NaCl-type InAs, +1% biaxial strain parallel to (001) by PET-OMat-S (machine-learned potential) => E<sub>strain</sub> 1.936 meV per atom, mean in-plane normal stress in the tension-positive convention 1.299 GPa
Al5PSb4 [I-4], +2.4% biaxial strain in the (001) plane, other dimensions held by LAK => E<sub>strain</sub> 13.06 meV per atom, mean in-plane normal stress in the tension-positive convention 2.907 GPa
ZnS [P6<sub>3</sub>mc], +1% uniaxial deformation along [1-100], cell otherwise fixed by PET-OMAD-S (machine-learned potential) => E<sub>strain</sub> 0.740 meV per atom, uniaxial stress (tension positive) 1.231 GPa
Hg<sub>3</sub>SSe<sub>2</sub> [P3m1], ε_[11-20] = -2.4%, uniaxial by PET-MAD-S 1.6 (machine-learned potential) => E<sub>strain</sub> 1.950 meV per atom, uniaxial stress (tension positive) -0.878 GPa
MgCd<sub>4</sub>Te<sub>5</sub> [I-4m2], -1% biaxial strain parallel to (001) by DFT-PBEsol => E<sub>strain</sub> 0.846 meV per atom, mean in-plane normal stress in the tension-positive convention -0.402 GPa
Ag<sub>8</sub>SF<sub>6</sub> [R-3], +0.5% biaxial strain parallel to (10-10) by DFT-r2SCAN => E<sub>strain</sub> 0.077 meV per atom, mean in-plane normal stress in the tension-positive convention 0.160 GPa
BiSBr [P21/m], +0.8% biaxial strain in the (100) plane by MACE-MPA-0+D3(BJ) (machine-learned potential) => E<sub>strain</sub> 0.572 meV per atom, mean in-plane normal stress in the tension-positive convention 0.372 GPa
Na2Pd3O4 [Immm], -1% uniaxial strain along [001] by DFT-PBEsol => E<sub>strain</sub> 0.418 meV per atom, uniaxial stress (tension positive) -1.112 GPa